{"compound": "ordered Mg0.8Hg0.2S", "space_group": "R3m", "method": "r²SCAN", "rms displacement at 298 K (Mg, c) [Å]": 0.119, "rms displacement at 298 K (Mg, perpendicular to c) [Å]": 0.115, "rms displacement at 298 K (Hg, c) [Å]": 0.187, "rms displacement at 298 K (Hg, perpendicular to c) [Å]": 0.183, "rms displacement at 298 K (S, c) [Å]": 0.117, "rms displacement at 298 K (S, perpendicular to c) [Å]": 0.118}
{"compound": "BaCoRhO6", "space_group": "P1", "method": "r2SCAN+U", "rms displacement at 298 K (Ba, a) [Å]": 0.110, "rms displacement at 298 K (Ba, b) [Å]": 0.107, "rms displacement at 298 K (Ba, c) [Å]": 0.076, "rms displacement at 298 K (Co, a) [Å]": 0.069, "rms displacement at 298 K (Co, b) [Å]": 0.068, "rms displacement at 298 K (Co, c) [Å]": 0.085}
{"compound": "Ag3GeF7", "space_group": "Cm", "method": "r²SCAN", "rms displacement at 298 K (F, a) [Å]": 0.173, "rms displacement at 298 K (F, b) [Å]": 0.180, "rms displacement at 298 K (F, c) [Å]": 0.190}
{"compound": "CdS", "space_group": "R3m", "method": "r2SCAN+rVV10", "rms displacement at 298 K (Cd, c) [Å]": 0.145, "rms displacement at 298 K (Cd, perpendicular to c) [Å]": 0.137, "rms displacement at 298 K (S, c) [Å]": 0.129, "rms displacement at 298 K (S, perpendicular to c) [Å]": 0.124}